Computed values

GaFeGe (Fddd), (010) facet, 6.4 Å film by DFT-HSE06 (remark: doubtful: it includes the strain energy of another functional's geometry) → surface energy σ 0.81 J/m²
VNi3 (P63/mmc), (0001) surface, 8.2 Å film by DFT-r2SCAN → surface energy σ 2.38 J/m²
InZn2Mg3 (P4/mmm), (110) facet, 9.2 Å film by DFT-PBEsol → surface energy σ 0.78 J/m²
Sc2NiAl (P4/mmm), (110) surface, 11.3 Å film by mBEEF (remark: doubtful: it includes the strain energy of another functional's geometry) → surface energy σ 1.42 J/m²
Pt3RhV2 (Pmm2), (110) facet, 8.7 Å film by DFT-HSE06 (remark: doubtful: it includes the strain energy of another functional's geometry) → surface energy σ 2.28 J/m²
Pd2Au2Al (I4/mmm), (101) surface, 8.6 Å film by optB88-vdW (remark: doubtful: it includes the strain energy of another functional's geometry) → surface energy σ 1.57 J/m²
Ni8Co3Fe (P-31m), (10-10) facet, 7.4 Å film by DFT-PBEsol → surface energy σ 2.84 J/m²
Zn6Y2Ge3 (P-62m), (10-10) facet, 12.9 Å film by PET-MAD-S 1.6 (machine-learned potential) → surface energy σ 1.14 J/m²